First-principles data

GGA-PBE predicts that a sheet of In1 Sb1 Se2 Te1 (remark: without LO-TO splitting) has a highest phonon wavenumber at q = 0 (without LO–TO splitting) of 187 cm^-1.

GGA-PBE predicts that rhombohedral Cd3 Tl1 (No. 166) (remark: without LO-TO splitting) has a highest phonon wavenumber at q = 0 (without LO–TO splitting) of 112 cm^-1.

MACE-MPA-0 (machine-learned potential) predicts that monoclinic Ca1 Ge4 Hf1 Ru4 (No. 12) (remark: without LO-TO splitting) has a highest phonon wavenumber at q = 0 (without LO–TO splitting) of 282 cm^-1.

MACE-MPA-0 (machine-learned potential) gives LaGd3S6 (P3m1) (remark: without LO-TO splitting) a highest phonon wavenumber at q = 0 (without LO–TO splitting) of 273 cm^-1.

MACE-MPA-0 (machine-learned potential) gives tetragonal Co2 Pd1 Ti1 (No. 99) (remark: without LO-TO splitting) a highest phonon wavenumber at q = 0 (without LO–TO splitting) of 224 cm^-1.

GGA-PBE gives a sheet of ordered GaSe$_{0.5}$S$_{0.5}$ (remark: without LO-TO splitting) a highest phonon wavenumber at q = 0 (without LO–TO splitting) of 325 cm^-1.

MACE-MPA-0 (machine-learned potential) predicts that monoclinic C2 N4 O1 Y2 (No. 15) (remark: without LO-TO splitting) has a highest phonon wavenumber at q = 0 (without LO–TO splitting) of 2041 cm^-1.

GGA-PBE predicts that B2 RuAl (Pm-3m) (-0.5% biaxial strain in the (111) plane) (remark: without LO-TO splitting) has a highest phonon wavenumber at q = 0 (without LO–TO splitting) of 318 cm^-1.

GFN1-xTB (tight binding) predicts that SnSi2Ge3 (Imm2) (-3% uniaxial strain along [010]) (remark: without LO-TO splitting) has a highest phonon wavenumber at q = 0 (without LO–TO splitting) of 365 cm^-1.

GGA-PBEsol predicts that cubic antiperovskite Ca$_3$SbN (remark: without LO-TO splitting) has a highest phonon wavenumber at q = 0 (without LO–TO splitting) of 317 cm^-1.

PET-MAD-S 1.6 (machine-learned potential) gives rhombohedral Si2 Ta1 Zr1 (No. 166) (remark: without LO-TO splitting) a highest phonon wavenumber at q = 0 (without LO–TO splitting) of 375 cm^-1.

GGA-PBEsol gives 4H-Ge (biaxially strained by -1.5% in the (0001) plane) (remark: without LO-TO splitting) a highest phonon wavenumber at q = 0 (without LO–TO splitting) of 296 cm^-1. In the lab, unstrained Ge (diamond, Fd-3m) shows a highest zone-centre phonon of 300.7 cm⁻¹ (single crystal, 298 K, Raman scattering).

EAM (force field) predicts that tetragonal Co2 Fe1 Ni4 Pd1 (No. 115) (remark: without LO-TO splitting) has a highest phonon wavenumber at q = 0 (without LO–TO splitting) of 300 cm^-1.

PBEsol+U predicts that tetragonal ordered Cd$_{0.5}$Zn$_{0.5}$Te (No. 115) (remark: without LO-TO splitting) has a highest phonon wavenumber at q = 0 (without LO–TO splitting) of 172 cm^-1.

PET-OMat-S (machine-learned potential) gives PdPtSi (P-62m) (remark: without LO-TO splitting) a highest phonon wavenumber at q = 0 (without LO–TO splitting) of 386 cm^-1.

PET-OMAD-S (machine-learned potential) predicts that Ag3Cu3In2 (Pm) (remark: without LO-TO splitting) has a highest phonon wavenumber at q = 0 (without LO–TO splitting) of 187 cm^-1.